β-Si₃N₄(0001) with 6.0 Si-H and 6.0 NH per 100 Å², etch step (*N)2(*NH)SiH + HF(g) + NH3(g) → (*N)(*NH)SiHF + *NH + NH3(g) (HF breaking the Si-N back bond (to *N), with NH3 as the proton's relay), 1.50 nm² surface cell by r2SCAN+rVV10 -> post-reaction outward dipole of the simulation cell minus that of the pre-reaction surface (any gas-phase product excluded) -0.03 e Å
clean (110) facet of In₀.₅Ga₀.₅As, etch step *AsH + HF(g) → F (on 1 Ga) + *AsH-H (HF splitting its H-F bond; once the site has reacted with 1 HF), 1.46 nm² surface cell by r2SCAN+rVV10 (remark: the alloy is an ordered stand-in) -> change in outward dipole moment per cell from the initial surface to the adsorbed products -0.05 e Å
(2×1) Si(100) with one hydrogen atom chemisorbed on each atom of the surface dimers, etch step H2O2(g) → H2O (near the surface, with no covalent bond to it) + O (on the site's neighbour Si and a further Si), with the surface's Si-Si and P-Si parted (the first reaction of H2O2 near the Si-Si back bond of (*Si)2(*SiH)SiH; doped with P; P in place of a subsurface Si, two bonds from the site), 1.18 nm² surface cell by r2SCAN+rVV10 (remark: a state is metallic, and so sensitive to the k-mesh) -> outward dipole moment of the cell at the TS relative to the unreacted surface -0.19 e Å, q_Hirshfeld(reacting Si, TS) 0.05 e
H/Si₀.₅Ge₀.₅(100)-(2×1) at a coverage of one H on each dimer atom, etch step (*Si)SiH3 + *Ge-H → *Si-*Ge + SiH4(g) (SiH4 leaving, with a neighbour's H; once the site has reacted with 2 H2), Si–H = 1.48/1.49/1.49 Å and Si–Si = 2.35 Å at the reacting Si before scission of its 2.35 Å bond, 1.22 nm² supercell by r2SCAN+rVV10 (remark: one random arrangement of the alloy) -> outward dipole moment of the cell at the TS relative to the unreacted surface 0.03 e Å, q_Hirshfeld(reacting Ge, TS) 0.10 e, q_Hirshfeld(reacting H, TS) -0.08 e
α-cristobalite SiO2(101) with 4.9 single silanols per nm², etch step (*NH)SiF2(CH3) + HF(g) + H2O(g) → *NH2 + H2O(g) + SiF3(CH3)(g) (HF breaking the last Si-N back bond, with H2O as the proton's relay), 1.63 nm² cell by r2SCAN+rVV10 -> post-reaction outward dipole of the simulation cell minus that of the pre-reaction surface (any gas-phase product excluded) -0.10 e Å
hydroxylated m-HfO₂(-111) with 2.3 terminal and 2.3 bridging OH per nm², reaction O-H* + BCl3 → O-BCl2* + HCl (first ligand exchange), 1.31 nm² supercell by r2SCAN+rVV10 -> difference in surface-normal dipole per cell, reacted surface without any gaseous product minus the step's starting surface (positive towards the vacuum) -0.20 e Å
4H-SiC(0001) surface with each topmost Si atom terminated by one H atom, etch step (*C)2Si(OH)2 + H2O(g) + H2O(g) → (*C)Si(OH)3 + *CH + H2O(g) (H2O breaking the Si-C back bond, with a second H2O as the proton's relay; once the site has reacted with 1 H2O), 0.98 nm² surface cell by r2SCAN+rVV10 (remark: on the hexagonally stacked one of this polytype's two terraces) -> post-reaction outward dipole of the simulation cell minus that of the pre-reaction surface (any gas-phase product excluded) 0.13 e Å
bare TiO₂(101) in the anatase structure, reaction SiH(NMe2)3 → SiH(NMe2)2* + NMe2* (dissociative adsorption), 1.16 nm² supercell by r2SCAN+rVV10 -> change in the cell's outward dipole with the products adsorbed, from the surface before the step 0.61 e Å